Calculated properties

Ag2SiS3 (P21/c)
functional: r2SCAN
mass per unit volume: 4.38 g/cm³
energy above the convex hull of competing phases: 3 meV atom⁻¹
cohesive energy: 3.68 eV atom⁻¹
observed: density 4.3988 g/cm³ (monoclinic, calculated from X-ray cell)